Simulation summary

α-GeSe (Pnma), Zn on Ge's site; r²SCAN+rVV10 with HSE06 band edges (remark: such peaks were too low in GaN); luminescence band maximum for radiative capture of a hole by the defect with charge -2 0.63 eV
bare Pt(111), one impact of a neutral 6.8 eV Xe atom, incident at 30° from the normal, on a line that passes 1.38 Å from Pt at the top and 1.69 Å from Pt at the top, slab at 0 K, depths below the host's highest atom, negative above it; r²SCAN molecular dynamics (remark: one trajectory, not a mean); E_kin of the projectile at 1.3 fs 6.86 eV; E_kin of the projectile at 24 fs 6.90 eV; E_kin of the projectile at 44.4 fs 6.90 eV; E_kin of the projectile at 65 fs 6.59 eV; E_kin of the projectile at 86.4 fs 5.42 eV; E_kin of the projectile at 112.7 fs 1.98 eV
single fluorine atom substituted into the molybdenum lattice 0.7 Å beneath the (111) face, F relaxes off the site; rev-vdW-DF2; height of F relative to the top atomic plane of the clean surface 0.66 angstrom; shift of F from its lattice site 1.39 angstrom; shortest F–Mo distance 2.33 angstrom; F Bader charge -0.79 e; maximum host-atom displacement Δr_max 0.37 angstrom
Al_Si in CoSi₂(110) (Co/Si-terminated, site depth 1.9 Å); RPBE on rescaled rev-vdW-DF2 geometries (remark: the same calculation in rev-vdW-DF2 missed its lab check on pure metals); formation energy of substitutional Al on the Si site (referenced to the elemental solids) 0.07 eV; segregation energy ΔE_seg referenced to a like site 3.8 Å beneath the surface (negative values favour this site) 0.02 eV
amorphous In-Ga-Zn-O (In:Ga:Zn = 1:3:2), Ga atom (bonded to 4 O; 2.51 Å from the defect) at interstitial H (charge -1; as a hydroxyl; nearest metals Ga at 2.5 Å, Zn at 2.5 Å, Ga at 2.6 Å, In at 3.0 Å and Zn at 3.4 Å); LAK on r²SCAN geometries (remark: such values missed their lab check; a learned potential made the glass; metals trap two of the electrons, and in HSE06 such forms are almost never as stable as charge +1); nuclear quadrupole coupling constant C_Q of ⁷¹Ga 25.2 MHz
Al–Ga co-doped polar o-phase ZrO₂ (Pca2_1) with Al on 6.25% and Ga on 6.25% of cation sites, compensated by vacancies on 3.12% of O sites, stress-free, one quasi-random Zr28Al2Ga2O62 cell, uniform polarization reversal with oxygen crossing the cation planes, through Pbcm; DFT (LDA) (remark: not checked against measurements; the polar phase is strongly distorted; includes an atom's hop to another site); ΔE_sw (switching barrier) 132.1 meV per formula unit; ΔE(reversed − initial), same dopant site occupancy 23.3 meV per formula unit; spontaneous polarization P_s (half the switched charge along c) 78.5 μC cm⁻²
amorphous Si2N2O with 1.7 NH2, 3.4 OH and 3.4 NH per nm², reaction N-H* + PH2(tBu) → N-PH2* + isobutane (PH2(tBu) = (tert-butyl)phosphine), 1.18 nm² cell, gas at 10 Pa; transition-state theory on HSE06-D3(BJ)//r²SCAN+rVV10 (remark: r2SCAN+rVV10 missed its lab check on sticking probabilities; its edge-sharing tetrahedra may be unusually reactive; one patch of a glass that a learned potential made; the slab has a lower form; with estimated vibrations); log10 of net reaction events per site per second at 150 °C, disregarding competing reactions -31.7; log10 of net reaction events per site per second at 250 °C, disregarding competing reactions -25.7; log10 of net reaction events per site per second at 350 °C, disregarding competing reactions -21.7; log10 of net reaction events per site per second at 450 °C, disregarding competing reactions -18.7
β-Si3N4(0001) with 6.0 NH2 and 6.0 NH per nm², surface N atom (bonded to H and Si, and to Mo of the adsorbate; donating an H bond to N; level with the adsorbate-free surface's top heavy atom) beside the adsorbed product of the step N-H* + Mo(NtBu)2(NMe2)2 → N-Mo(NtBu)2(NMe2)* + HNMe2, coverage 0.67 per nm²; r²SCAN ΔSCF on r²SCAN+rVV10 geometries (remark: its lab check passed, but had no case like this; the product may have lower forms); BE(N 1s) relative to E_vac of the surface prior to adsorption (single-line experimental calibration) 400.84 eV; ΔBE(N 1s) vs. the substrate peak 0.42 eV; initial-state N 1s chemical shift referenced to the substrate signal 0.70 eV; final-state (screening) contribution to the N 1s binding energy shift from the substrate line -0.28 eV
gaseous Sn(CF3), name: (trifluoromethyl)tin; ωB97X-D3(BJ); Sn–C distance 2.253 angstrom
amorphous SiO₂ slab carrying 4.1 F atoms per nm² of surface, etch step (*O)2SiF2 + CH3F(g) → (*O)SiF3 + *OCH3 (CH3F breaking the Si-O back bond), at the Si that starts bonded to F at 1.56, F at 1.58, O at 1.60 and O at 1.61 Å, whose 1.61 Å bond breaks, 1.45 nm² cell; transition-state theory on rev-vdW-DF2//r²SCAN+rVV10 (remark: r2SCAN+rVV10 missed its lab check on barriers; one patch of a glass that a learned potential made; one site of one small amorphous model; the surface is metastable, as it has a lower form); log10 reaction rate (s⁻¹ per free site, from gas, 1 Torr, 25 °C) -32.2; log10 reaction rate (s⁻¹ per free site, from gas, 1 Torr, 250 °C) -17.5; log10 reaction rate (s⁻¹ per free site, from gas, 1 Torr, 600 °C) -9.5; common logarithm of the rate coefficient in s⁻¹ for crossing the barrier from the adsorbed state at 25 °C -27.1; common logarithm of the rate coefficient in s⁻¹ for crossing the barrier from the adsorbed state at 250 °C -10.8; common logarithm of the rate coefficient in s⁻¹ for crossing the barrier from the adsorbed state at 600 °C -2.1
N on O's site with added F near the interface of amorphous SiO₂ on amorphous InGaZnO₄ (model 2), 3.5 Å into the amorphous InGaZnO4 from interface 1; DFT-HSE06 (remark: one site in one model; includes a wider rearrangement of the stack; not checked against measurements); F binding energy relative to interstitial F 7.0 Å into a-InGaZnO₄, positive if bound, E_F at the CBM of a-InGaZnO₄ -0.07 eV
an O vacancy near the interface of amorphous Al2O3 on amorphous InGa3Zn2O8, 6.7 Å into the amorphous InGa3Zn2O8 from interface 2, total charge +2, reaction: H in the O vacancy + H on a nearby anion → the vacancy + H2; HISS (remark: one path at one site in one model; the reactants have a lower arrangement; not checked against measurements); forward reaction barrier 1.38 eV; reaction energy ΔE_r (E_FS − E_IS) 1.09 eV
B substituting for one Si atom at a depth of 2.8 Å in Si/Ti-terminated C54-TiSi₂(131), axes a < b < c; r²SCAN+rVV10 on rescaled rev-vdW-DF2 geometries (remark: the same calculation in rev-vdW-DF2 missed its lab check on pure metals); substitutional impurity formation energy (μ_B set by gaseous BH₃ minus 3/2 H₂, μ_Si by bulk solid Si) 0.49 eV; segregation energy ΔE_seg referenced to a like site 4.6 Å beneath the surface (negative values favour this site) -0.23 eV
surface reaction SiH₃OC(CH₃)(CHC(CH₃)(O))(ads) → acac(ads) + SiH₃(ads) on PtSi(011) with Si termination (lattice parameters b < a < c), acac: acetylacetonate; RPBE//rev-vdW-DF2 (remark: not checked against measurements; a lower, chelated state may have been missed); reaction energy for separately adsorbed reactants and products -0.50 eV
the gas-phase reaction W(CO)5(OH2) → W(CO)5 + H2O; a collision-limit estimate on ωB97M-V//PBE0-D3(BJ) (remark: not checked against measurements); log10 of an upper bound on the high-pressure rate constant in s⁻¹ at 200 °C 7.0; log10 of an upper bound on the high-pressure rate constant in s⁻¹ at 300 °C 8.6; log10 of an upper bound on the high-pressure rate constant in s⁻¹ at 400 °C 9.8
transformation of Si(OH)₃(N(SiH₃)₂) into Si(OH)₃(ONH₂) and SiH₃(NHSiH₃) by reaction with NH₂OH under aqueous conditions, undissociated molecules at 1 mol/L in pure water, no explicit solvent; LC-ωPBE-D3(BJ)/SMD//B3LYP-D4 (remark: checked against only a few measurements); Gibbs free energy of reaction at 25 °C -18.5 kJ mol⁻¹
amorphous ternary oxide containing indium and zinc in a mole ratio of 1 to 1, O atom (bonded to 2 In and 2 Zn; 3.98 Å from the defect) at an O vacancy holding two H (charge 0; as two H on metals; the missing O was bonded to 4 In; nearest metals In at 2.1 Å, In at 2.2 Å, In at 2.2 Å, In at 2.3 Å and Zn at 3.5 Å); LAK on r²SCAN geometries (remark: such values missed their lab check; a learned potential made the glass); ¹⁷O quadrupole coupling constant (C_Q) 2.64 MHz
AlN(101̄0) with 1 ML NH₂ atop surface Al and 1 ML H atop surface N (one per site), band of the antisymmetric N-H stretch of hydrogen-bonded NH2 bonded to Al (one mode per cell) at the reacting site after the step N-H* + Hf(NMe2)4 → N-Hf(NMe2)3* + HNMe2, 0.9 nm² cell; r²SCAN+rVV10 (remark: noisy force constants; the product may have lower forms); harmonic normal-mode frequency 3544 cm-1; harmonic freq. (deuterated, H → D) 2604 cm-1
clean Ni(111), surface Ni atom (bonded to 12 Ni; 2.0 Å below the surface's top heavy atom; one of 16 alike); RPBE ΔSCF on r²SCAN+rVV10 geometries (remark: its calibration, in a metal, may not carry over; about the mean of a spin-split line); Ni 2p3/2 core-electron binding energy (CEBE) from E_F on a scale anchored to one measured line 852.02 eV
fcc Cu Σ9 (221)[11̄0] symmetrical tilt grain boundary with F impurity, one solute atom per 0.77 nm²; DFT-PBEsol (remark: the same calculation in r2SCAN missed its lab check); energy change on moving the solute from a substitutional site in bulk Cu to the most stable segregation site -0.71 eV
am-Al₂O₃ with 7.2 F per nm² of surface, ligand transfer F* + AlCl(CH3)2 → Cl* + AlF(CH3)2, which hands Cl to a top Al atom (originally bonded to 2 O and 2 F), 1.11 nm² cell; HSE06-D3(BJ)//r²SCAN+rVV10 (remark: not checked against measurements; one patch of a glass that a learned potential made; the surface is metastable, as it has a lower form); adsorption energy E_ads prior to reaction, with negative values for exothermic adsorption -2.03 eV; reaction energy at infinite separation of both reactants and products -0.02 eV; ΔE from separated reactants to adsorbed products, prior to desorption -1.27 eV; energy of the desorbed gaseous product relative to its adsorbed state 1.25 eV
gas-phase dissociative ionization e⁻ + WF6(PMe3) → WF6 + PMe3⁺ + 2 e⁻; ωB97M-V//ωB97X-D3(BJ) (remark: not checked against measurements); thermochemical reaction threshold ΔE(0 K) 8.43 eV
O₂ on am-InGaZnO₄ with a surface OH concentration of 6.9×10¹⁴ cm⁻², coverage 0.86 per nm², intact; HSE06-D3//r²SCAN+rVV10 (remark: not checked against measurements; one small patch, and a learned potential made the glass; the surface is metastable, as it has a lower form); adsorption energy, negative when adsorption is favourable -0.11 eV
first transition state in the aqueous cleavage of the Si-Si bond of Si(OH)-Si under the dimer of a nine-atom cage cut from Si(100) and capped with H (a cluster model of silicon) by HF, 3 further explicit waters, etchant at 1 mol/L, associative path; at this point: Si-F forms and 2 H transfers; ωB97M-V/SMD//B3LYP-D4; WBI of the Si–Si bond to the leaving group 0.83; IAO-derived charge of the silicon center 0.72 e; IAO charge q(Si) of the leaving atom 0.09 e; Wiberg bond index of the forming Si–F bond 0.26